Calculated properties

According to LAK on r2SCAN geometries, a Zn atom (bonded to 4 O; 3.90 Å from the defect) at an O vacancy holding one H (charge -1; as H on metal; the missing O was bonded to 1 Ga and 2 Zn; nearest metals Zn at 1.8 Å, Zn at 2.5 Å, Ga at 2.7 Å, Zn at 3.4 Å and Ga at 3.8 Å) in amorphous InGaZnO4 of low density (5.53 g/cm³) (remark: such values missed their lab check; a learned potential made the glass; metals trap two of the electrons, and in HSE06 such forms are almost never as stable as charge +1) has a ⁶⁷Zn quadrupole coupling constant (C_Q) of -18.7 MHz.
At the r2SCAN level, a Zn atom (bonded to 4 O; 3.24 Å from the defect) at an O vacancy holding one H (charge +1; as H on metal; the missing O was bonded to 1 In, 1 Ga and 1 Zn; nearest metals Ga at 1.8 Å, In at 2.0 Å, Zn at 2.8 Å, In at 3.4 Å and Zn at 3.7 Å) in amorphous In-Ga-Zn oxide (In:Ga:Zn = 5:1:6) (remark: such values missed their lab check; a learned potential made the glass) shows a ⁶⁷Zn quadrupole coupling constant (C_Q) of -17.2 MHz and a η (EFG) of 0.65.
At the HSE06 on r2SCAN geometries level, a Zn atom (bonded to 3 O; 3.37 Å from the defect) at an O vacancy holding one H (charge +1; as H on metal; the missing O was bonded to 2 Ga and 1 Zn; nearest metals Ga at 1.7 Å, Ga at 1.9 Å, Zn at 2.0 Å, In at 3.2 Å and Zn at 3.4 Å) in amorphous In-Ga-Zn-O (In:Ga:Zn = 1:1:2) (remark: such values missed their lab check; a learned potential made the glass; the sign means little, as η is near 1) shows a ⁶⁷Zn quadrupole coupling constant (C_Q) of 49.3 MHz.